With DFT (r2SCAN), we obtain for BaKNbO6Ti [No. 31] a density of 5.28 g/cc and an energy of cohesion of 6.20 eV/atom.

With DFT (r2SCAN), we obtain for CoNaO4Pt [No. 62] a density of 8.16 g/cc, a ΔE vs. competing phases of 46 meV per atom and an energy of cohesion of 4.43 eV/atom.